tetragonal AgGaS$_{2}$ / HSE06 (remark: doubtful: two programs disagree under PBEsol) / computed direct band gap: 2.300 eV [experiment: band gap = 2.56 eV]
zirconium platinum sulfide (ZrPt$_{2}$S$_{6}$) (space group #12) / r²SCAN+D3(BJ) / computed direct band gap: 1.294 eV